Simulation summary

wurtzite aluminum nitride in P63mc, No. 186, Zr–O defect pair (Zr_Al–O_N), charge +1, spin 1/2, about Cs symmetry, nucleus: N with 3 Al at 1.87 to 1.88 Å and 1 Zr at 2.21 Å, 2.21 Å from the atom with the most spin; HSE06; ¹⁴N principal hyperfine coupling constant (smallest in magnitude) 1.15 MHz; ¹⁴N A-tensor eigenvalue of intermediate magnitude -4.31 MHz; A(¹⁴N) principal value (largest in magnitude) -4.64 MHz; part of the ¹⁴N hyperfine constant a_iso due to core-electron spin polarization -0.82 MHz
h-boron nitride, C–B defect pair (C_N–B_N), at the measured lattice, charge 0, spin 1/2, about C1 symmetry, nucleus: N with 3 B at 1.47 to 1.48 Å, 2.76 Å from the atom with the most spin; HSE06; ¹⁴N principal hyperfine coupling constant (smallest in magnitude) 0.97 MHz; ¹⁴N A-tensor eigenvalue of intermediate magnitude 1.07 MHz; A(¹⁴N) principal value (largest in magnitude) 4.33 MHz; part of the ¹⁴N hyperfine constant a_iso due to core-electron spin polarization -0.86 MHz
β-Si3N4 in P63/m, Ir on Si's site, charge 0, spin 1/2, about Cs symmetry, nucleus: N with 3 Si at 1.72 Å, 4.41 Å from the atom with the most spin; HSE06; ¹⁴N principal hyperfine coupling constant (smallest in magnitude) 2.88 MHz; ¹⁴N A-tensor eigenvalue of intermediate magnitude 2.95 MHz; A(¹⁴N) principal value (largest in magnitude) 5.40 MHz; part of the ¹⁴N hyperfine constant a_iso due to core-electron spin polarization -0.73 MHz
wurtzite gallium nitride, Ca–As defect pair (Ca_Ga–As_N), charge +2, spin 1/2, about C1 symmetry, nucleus: N with 1 As at 1.88 Å, 2 Ga at 1.95 to 1.96 Å and 1 Ca at 2.22 Å, 1.88 Å from the atom with the most spin; HSE06; ¹⁴N principal hyperfine coupling constant (smallest in magnitude) -0.85 MHz; ¹⁴N A-tensor eigenvalue of intermediate magnitude -1.71 MHz; A(¹⁴N) principal value (largest in magnitude) 16.2 MHz; part of the ¹⁴N hyperfine constant a_iso due to core-electron spin polarization -5.25 MHz
sinoite (disilicon dinitride oxide), N–Al defect pair (N_O–Al_Si), charge 0, spin 1, about C1 symmetry, nucleus: N with 2 Si at 1.69 Å and 1 Al at 1.79 Å, 2.89 Å from the atom with the most spin, mean of 2 alike; HSE06; ¹⁴N principal hyperfine coupling constant (smallest in magnitude) 1.84 MHz; ¹⁴N A-tensor eigenvalue of intermediate magnitude 1.95 MHz; A(¹⁴N) principal value (largest in magnitude) 6.40 MHz; part of the ¹⁴N hyperfine constant a_iso due to core-electron spin polarization -1.34 MHz